{"formula": "the aqueous cleavage of the Si-Si bond of SiH2(NH2)-SiH3 (a cluster model of silicon-rich nitride) by HF", "case": "3 further explicit waters, etchant at 1 mol/L, associative path", "xc": "ωB97M-V/SMD//B3LYP-D4", "remark": "this method missed its lab check; a structure keeps a stray imaginary mode", "electronic energy of the second transition state relative to the separated reactants (Si-O forms) [kJ/mol]": -55.7}